Task: estimate the r²SCAN with half a core hole result for an O atom (neighbours Zn at 1.92 Å (which has 4 O), Zn at 1.95 Å (5 O), In at 2.33 Å (5 O)) in a-InGaZnO4 cooled at a rate of 3 × 10¹² K/s (pristine, quenched model 2, 1 eV broadening, energies calibrated against the measured ZnO peak) (remark: such values missed their lab check; a learned potential made the glass).
Answer: onset of the O K-edge absorption (where the cross-section reaches 0.25 Mb) 530.98 eV, centroid of the O K-edge absorption (over 528 to 548 eV) 538.51 eV, peak energy of the O K-edge absorption (1st of 3 peaks) 533.8 eV, peak energy of the O K-edge absorption (2nd of 3 peaks) 539.0 eV and peak energy of the O K-edge absorption (3rd of 3 peaks) 544.3 eV

Q: What does optB88-vdW//r²SCAN+rVV10 give for bis(2,4-dimethylpentadienyl)ruthenium adsorbed on a full inhibitor layer of (dimethylamino)trimethylsilane (bound by SiMe3(NMe2) + H* → SiC3H9* + C2H7N; 2.8 per nm²) on amorphous SiO2 with 4.1 OH per nm² (1.45 nm² cell) (remark: not checked against measurements; one patch of a glass that a learned potential made; the slab has a lower form)?
A: The molecular adsorption energy (negative if bound) is -0.85 eV.